Simulation summary

At the mBEEF level, Ca2Ir3As4 (No. 99) (cell parameters taken from Ca2Co3As4) shows a near-Fermi-level density of states (DOS, window half-width ≈ 0.2 eV) of 0.338 states/eV per atom.
At the MS-PBEl level, A15 V3Au (No. 223) (under biaxial strain of +1.5% in the (111) plane) shows a near-Fermi-level density of states (DOS, window half-width ≈ 0.2 eV) of 1.571 states/eV per atom, a strain energy E_s of 1.303 meV atom⁻¹ and an avg. in-plane stress (+ = tension) of 2.979 GPa.
According to PBEsol, La3O (No. 167) has a near-Fermi-level density of states (DOS, window half-width ≈ 0.2 eV) of 1.274 states/eV per atom.
At the PBEsol level, TiWMn (I4mm) (+2% biaxial strain in the (110) plane) shows a near-Fermi-level density of states (DOS, window half-width ≈ 0.2 eV) of 0.441 states/eV per atom, a Fermi-surface average of v_F of 5.204 10⁵ m/s, a strain energy E_s of 11.53 meV atom⁻¹ and an avg. in-plane stress (+ = tension) of 6.645 GPa.
According to HSE06, dimolybdenum nitride (Mo2N) (No. 141) has a near-Fermi-level density of states (DOS, window half-width ≈ 0.2 eV) of 0.527 states/eV per atom.
According to PBEsol, Mn2Fe3Co2Ni3 (No. 123) has a near-Fermi-level density of states (DOS, window half-width ≈ 0.2 eV) of 1.027 states/eV per atom, a spin polarization near the Fermi level of 14.13 % and a maximum site-projected spin moment of 2.380 μB.
At the rMS-RPBEl level, In2Pb5 (No. 166) shows a near-Fermi-level density of states (DOS, window half-width ≈ 0.2 eV) of 0.518 states/eV per atom.
According to WC, Sc3CuPt (No. 10) has a near-Fermi-level density of states (DOS, window half-width ≈ 0.2 eV) of 0.940 states/eV per atom.
At the PBEsol level, AlB4Sb3As2 (No. 160) (+2.25% strain along the [11-20] axis, no transverse cell relaxation) shows a near-Fermi-level density of states (DOS, window half-width ≈ 0.2 eV) of 0.265 states/eV per atom, a strain energy E_s of 4.179 meV atom⁻¹ and a tension-positive uniaxial stress of 3.658 GPa.
At the v2-sregTM level, CrPb (No. 198) (remark: not the ground state) shows a near-Fermi-level density of states (DOS, window half-width ≈ 0.2 eV) of 0.908 states/eV per atom, a spin polarization near the Fermi level of -22.84 % and a maximum site-projected spin moment of 3.461 μB.
At the LAK level, Hg3Be2Se3Te2 (No. 160) (at 4 GPa) shows a near-Fermi-level density of states (DOS, window half-width ≈ 0.2 eV) of 0.373 states/eV per atom.
According to r2SCAN, Sc4AgNi2Cd (No. 166) (cell parameters taken from Sc4AgNi2Zn) has a near-Fermi-level density of states (DOS, window half-width ≈ 0.2 eV) of 0.659 states/eV per atom, a VRH shear modulus G of 35.66 GPa, an aggregate Young's modulus Y (VRH) of 97.16 GPa, an elastic tensor component C11 of 167.7 GPa, an elastic tensor component C12 of 96.15 GPa and an elastic tensor component C13 of 90.31 GPa.
According to PBEsol, Au7Ni2 (No. 162) (remark: doubtful: the average over energy may be far from the value at the Fermi level itself, and can even change the other way) has a near-Fermi-level density of states (DOS, window half-width ≈ 0.2 eV) of 0.610 states/eV per atom.
At the PBEsol level, Zr2InC MAX phase shows a near-Fermi-level density of states (DOS, window half-width ≈ 0.2 eV) of 0.285 states/eV per atom, a VRH shear modulus G of 89.92 GPa, an aggregate Young's modulus Y (VRH) of 218.9 GPa, an elastic tensor component C11 of 267.8 GPa, an elastic tensor component C12 of 66.98 GPa and an elastic tensor component C13 of 64.81 GPa.
At the r2SCAN-L level, ScHfAu4Si2 (No. 38) (under biaxial strain of -0.8% in the (001) plane) shows a near-Fermi-level density of states (DOS, window half-width ≈ 0.2 eV) of 0.275 states/eV per atom.
According to PBEsol, γ-TiCu (No. 129) has a near-Fermi-level density of states (DOS, window half-width ≈ 0.2 eV) of 0.604 states/eV per atom and a Fermi-surface average of v_F of 3.913 10⁵ m/s.